DFT results

| compound | system | method | remark | metal gate/oxide interface bond density for N-Al bonds [per nm²] | mean length of N-Al bonds joining the electrode to the oxide [Å] | metal gate/oxide interface bond density for Ta-O bonds [per nm²] | mean length of Ta-O bonds joining the electrode to the oxide [Å] |
|---|---|---|---|---|---|---|---|
| a stack of amorphous Al2O3 between TaN(001) electrodes | interface 1 | r2SCAN | one small model of the interface | 4.8 | 1.94 | 9.6 | 2.18 |